Q: What does r2SCAN+rVV10 give for trigonal ordered Cd0.5Zn0.5Te (P3m1)?
A: The energy above the hull (EAH) is 25 meV per atom, the E_coh per atom is 2.51 eV atom⁻¹, the density ρ is 5.74 g/cm³ and the spin-orbit-corrected formation energy per atom is -0.492 eV atom⁻¹.

Q: What does r²SCAN give for hexagonal Zr3CoNiCuAl3 (P-6)?
A: The ΔE_f is -0.58 eV atom⁻¹.

Task: estimate the r²SCAN result for tetragonal Ta4NbMn (P4/mmm).
Answer: tantalum 5d density of states at the Fermi energy per eV per tantalum atom 0.66, niobium 4d density of states at the Fermi energy per eV per niobium atom 0.97 and manganese 3d density of states at the Fermi energy per eV per manganese atom 0.49

Task: estimate the r²SCAN result for orthorhombic YPdAl4 (Cmcm).
Answer: hyperbolic bandwidth 0.00 eV and interband ε_2 averaged over 800–2500 nm 37

Q: What does r²SCAN give for tetragonal Hf2ZrPt9 (P4/mmm)?
A: The DOS(E_F) (with SOC) is 0.05 per eV per atom and the atomization energy per atom with SOC is 6.43 eV atom⁻¹.

Q: What does r2SCAN with spin–orbit coupling give for tetragonal Ba2CaO2F2 (I4/mmm)?
A: The valence-band spin splitting is 0.00 meV, the coefficient α of the SOC-induced valence-band spin splitting is 0.00 eV Å, the conduction-band spin splitting is 0.00 meV and the k-linear conduction-band spin-splitting coefficient is 0.00 eV Å.

Q: What does r2SCAN+rVV10 give for triclinic C18H4F10N2O (P1)?
A: The principal EFG component V_zz at the O site is 13.7 ×10²¹ V/m², the asymmetry parameter of the electric field gradient at O is 0.17, the absolute value of the nuclear quadrupole coupling constant of oxygen is 8.46 MHz and the highest pure quadrupole resonance frequency of oxygen is 2.52 MHz.

Task: estimate the r²SCAN result for Fe6CoPt (R-3m).
Answer: N(E_F) 0.39 per eV per atom

Q: What does r²SCAN give for Y2PSe (Pmmn)?
A: The average QTAIM charge of Y is 1.78 e, the average QTAIM charge of P is -2.05 e and the average QTAIM charge of Se is -1.52 e.

Q: What does r²SCAN give for tetragonal MnPt9Sn2 (P4/mmm)?
A: The mean Bader atomic volume of manganese is 9.7 Å^3, the mean Bader atomic volume of platinum is 17.1 Å^3 and the mean Bader atomic volume of tin is 13.4 Å^3.

Task: estimate the r²SCAN result for monoclinic ScMg2Ag8 (C2/m).
Answer: average QTAIM charge of Sc 1.60 e, average QTAIM charge of Mg 1.55 e and average QTAIM charge of Ag -0.59 e

Q: What does r²SCAN give for Sc4Ta2C3S3 (C2/c)?
A: The cell volume per atom is 14.4 Å^3/atom.